Computed values

[r2SCAN meta-GGA] Pd4Au3 (0 1 0) in Immm, orthorhombic, 7.9 Å thick film: density of states N(E) averaged over approximately EF ± 0.2 eV = 1.076 states/eV per atom